Computed values

DD-PBE0 on HSE06 geometries run on AlN, Li_Al-Zn_Al complex, charge -1, spin 1, about Cs symmetry, nucleus: Zn with 4 N at 1.98 to 2.04 Å, part of the defect, 3.16 Å from the atom with the most spin finished: ⁶⁷Zn quadrupolar coupling constant CQ = 13.2 MHz, Voronoi atomic spin population ρ = 0.018 electrons